crystal; symmetry; case; functional; remark; ⁶⁷Zn HFC tensor eigenvalue of least magnitude [MHz]; ⁶⁷Zn principal hyperfine coupling constant (intermediate in magnitude) [MHz]; zinc-67 hyperfine interaction along the principal axis of strongest coupling [MHz]
wurtzite ZnO; P63mc, no. 186; defect pair of interstitial Zn and N substituting for O, charge +2, spin 1/2, about C1 symmetry, nucleus: Zn with 3 O at 1.95 to 1.97 Å and 1 N at 2.09 Å, 2.09 Å from the atom with the most spin; HSE06 hybrid DFT; the isotropic part lacks core polarization; 0.32; -16.8; -19.6
ZnGaInO4; P2/m, no. 10; defect pair of Si substituting for Ga and N substituting for O, Ga and Zn ordered in rows, charge +1, spin 1/2, on the O site with 2 Ga and 2 Zn at a mean 2.03 Å, about C1 symmetry, nucleus: Zn with 3 O at 1.97 to 2.00 Å and 1 N at 2.04 Å, 2.04 Å from the atom with the most spin; HSE06 hybrid DFT; the isotropic part lacks core polarization; -18.6; -19.5; -22.3